Simulation summary

Compound, Symmetry, Method, Computed bandgap [eV]
Nb2MgN4, #8, DFT (r2SCAN), 1.59
TcMnO3, #161, DFT (r2SCAN), 1.02
MoSbS4, #14, r2SCAN+rVV10, 1.14
Zn2Cu3O5, #16, DFT (r2SCAN), 0.09
HfNa2F6, #162, hybrid DFT (HSE06), 9.74
HfSrS4, #12, r2SCAN+rVV10, 0.91
Ag2HgZnCl4, I-42m, hybrid DFT (HSE06), 2.41
HgCd2O3, R-3m, hybrid DFT (HSE06), 1.31
Nb2S3, #58, r2SCAN+rVV10, 0.00
CrIn3Mg2S8, #166, hybrid DFT (HSE06), 2.58
IrAlMgNaO6, #146, hybrid DFT (HSE06), 1.27
In3Te4Br, #8, hybrid DFT (HSE06), 1.21